Simulation summary

[vdW-DF2] TDMAT adsorbed on the bare Pd(111) surface, non-dissociative adsorption, θ = 0.95 nm⁻² (remark: the same calculation in r2SCAN+rVV10 missed its lab check): binding energy to the surface (negative if bound) = -1.42 eV
[optB88-vdW//rev-vdW-DF2] N2O adsorbed on Ir(111) precovered with 2.9 PF3 per nm², 1.03 nm² cell (remark: the same calculation in rev-vdW-DF2 missed its lab check on clean surfaces): ΔE_ads (negative for stable adsorption) = -0.71 eV, ΔΔE_ads vs. clean surface (positive = weaker binding) = -0.12 eV
[optB88-vdW//rev-vdW-DF2] atomic I adsorbed on Al-terminated D023-ZrAl3(110) (remark: the same calculation in rev-vdW-DF2 missed its lab check): ΔE_ads (negative for stable adsorption) = -3.10 eV, ΔE_f [HI(g)/H2(g) reference] = -2.03 eV
[HSE06-D3//r²SCAN+rVV10] Sn(NMe2)4 adsorbed on bare bixbyite In2O3(111), non-dissociative adsorption, θ = 0.56 nm⁻² (remark: not checked against measurements; a bond of the surface opens): binding energy to the surface (negative if bound) = -3.10 eV
[optB88-vdW//rev-vdW-DF2] CH3 adsorbed on Si-terminated tetragonal WSi2(112) precovered with 16.9 F per nm², 1.24 nm² cell (remark: the same calculation in rev-vdW-DF2 missed its lab check on clean surfaces; the surface itself rearranges; the layer has a lower arrangement that the search missed; may include a further rebuilding of the surface): ΔE_ads (negative for stable adsorption) = -2.12 eV
[optB88-vdW//rev-vdW-DF2] Co(CO)3(NO) adsorbed on Si-terminated CoSi2(111) precovered with 5.4 N per nm², 1.12 nm² cell (remark: the same calculation in rev-vdW-DF2 missed its lab check on clean surfaces; the surface itself rearranges; the layer rearranges into a higher form than its reference, and a lower one may exist; the layer has a lower arrangement that the search missed; may include a further rebuilding of the surface; the layer is metastable): ΔE_ads (negative for stable adsorption) = -1.97 eV
[optB88-vdW//rev-vdW-DF2] N2O adsorbed on Ru(0001) precovered with 5.9 Cl per nm², 1.02 nm² cell (remark: the same calculation in rev-vdW-DF2 missed its lab check on clean surfaces): ΔE_ads (negative for stable adsorption) = -0.78 eV
[r²SCAN+rVV10//rev-vdW-DF2] N(CH3)3 adsorbed on Al/Cu-terminated θ-CuAl2(101) (remark: the same calculation in rev-vdW-DF2 missed its lab check): ΔE_ads (negative for stable adsorption) = -1.25 eV, formation energy relative to CH4(g), NH3(g) and H2(g) = 1.71 eV
[RPBE-D3//r²SCAN+rVV10] MoF6 on wurtzite ZnO(0001) hydroxylated with 5.6 bridging OH per square nanometre, non-dissociative adsorption, θ = 0.92 nm⁻² (remark: not checked against measurements; partly dissociated, with a bond stretched by over 18%; the slab has an unscreened polarization field; a bond of the surface opens): binding energy to the surface (negative if bound) = -2.69 eV
[HSE06-D3//r²SCAN+rVV10] EtSH adsorbed on bare 4H-SiC(11-20), non-dissociative adsorption, θ = 0.93 nm⁻² (remark: the same calculation in r2SCAN+rVV10 missed its lab check; at best metastable, as a reacted form is lower in r2SCAN+rVV10): binding energy to the surface (negative if bound) = -1.70 eV
[ωB97M-V//r²SCAN+rVV10] adsorbed N atom on the bare (110) surface of GaP, adsorbate density 0.80 nm^-2 (remark: the same calculation in r2SCAN+rVV10 missed its lab check; a bond of the surface opens): binding energy to the surface (negative if bound) = -3.46 eV, ΔE_ads relative to ½ N2(g) = 1.55 eV
[r²SCAN+rVV10] WCl5/InP(110), clean surface, non-dissociative adsorption, θ = 0.68 nm⁻² (remark: this method missed its lab check): binding energy to the surface (negative if bound) = -2.12 eV
[optB88-vdW//rev-vdW-DF2] CH3CH2CHCH2(ads) on Rh(100) (remark: the same calculation in rev-vdW-DF2 missed its lab check): ΔE_ads (negative for stable adsorption) = -1.52 eV, ΔE_f [CH4(g)/H2(g) reference] = 1.92 eV
[rev-vdW-DF2//r²SCAN+rVV10] aniline adsorbed on GaN(0001), with H on three in four of the top Ga atoms, non-dissociative adsorption, θ = 0.95 nm⁻² (remark: not checked against measurements; the slab has an unscreened polarization field; a bond of the surface opens): binding energy to the surface (negative if bound) = -1.65 eV
[HSE06-D3//r²SCAN+rVV10] ZrCl4 adsorbed at a fluorinated α-Al2O3(0001) surface carrying 5.1 singly coordinated and 5.1 bridging F atoms per nm², non-dissociative adsorption, θ = 0.73 nm⁻² (remark: not checked against measurements): binding energy to the surface (negative if bound) = -1.21 eV
[r²SCAN+rVV10] H2O2 adsorbed on fluorinated anatase TiO2(101), with 5.2 terminal F and 5.2 bridging F per nm², coverage 0.86 per nm², intact (remark: not checked against measurements): binding energy to the surface (negative if bound) = -0.44 eV
[vdW-DF2] HfCp(NMe2)3 adsorbed on bare Ni(111), coverage 1.20 per nm², intact (remark: the same calculation in r2SCAN+rVV10 missed its lab check; partly dissociated, with a bond stretched by over 18%): binding energy to the surface (negative if bound) = -0.86 eV
[RPBE//rev-vdW-DF2] CH3N(CH3)CH2C(CH3)O adsorbed on Ni-terminated δ-Ni2Si(100) (axes b < a < c) precovered with 15.3 Si per nm², A = 1.05 nm² (remark: the same calculation in rev-vdW-DF2 missed its lab check on clean surfaces; the surface itself rearranges): ΔE_ads (negative for stable adsorption) = -0.52 eV, ΔΔE_ads vs. clean surface (positive = weaker binding) = 0.01 eV
[r²SCAN+rVV10//rev-vdW-DF2] HBr adsorbed on the Si-terminated HfSi(210) surface (b < c < a) (remark: the same calculation in rev-vdW-DF2 missed its lab check): ΔE_ads (negative for stable adsorption) = -0.65 eV
[r²SCAN+rVV10] octafluorocyclobutane adsorbed on bare Cu(100), non-dissociative adsorption, θ = 0.99 nm⁻² (remark: this method missed its lab check): binding energy to the surface (negative if bound) = -0.40 eV
[HSE06-D3//r²SCAN+rVV10] AsH3 adsorbed on fluorinated rutile SnO2(110), with 4.7 terminal F and 4.7 bridging F per nm², coverage 0.78 per nm², intact (remark: not checked against measurements; depends on the slab's thickness): binding energy to the surface (negative if bound) = -0.38 eV
[rev-vdW-DF2//r²SCAN+rVV10] GeH4/GaAs(110), clean surface, non-dissociative adsorption, θ = 0.74 nm⁻² (remark: the same calculation in r2SCAN+rVV10 missed its lab check): binding energy to the surface (negative if bound) = -0.29 eV
[rev-vdW-DF2] AlCl3/Al-terminated Al3Ti(110) with an F precoverage of 15.0 nm⁻², A = 1.4 nm² (remark: this method missed its lab check on clean surfaces; the surface itself rearranges; the layer rearranges into a lower form than its reference; an adsorbed state may be short-lived; may include a further rebuilding of the surface): ΔE_ads (negative for stable adsorption) = -1.06 eV
[optB88-vdW//rev-vdW-DF2] SiH2I2 adsorbed on Ru/Si-terminated CsCl-type RuSi(110) precovered with 6.2 CO per nm², A = 0.97 nm² (remark: the same calculation in rev-vdW-DF2 missed its lab check on clean surfaces; it may split as it lands): ΔE_ads (negative for stable adsorption) = -0.95 eV, ΔΔE_ads vs. clean surface (positive = weaker binding) = 0.77 eV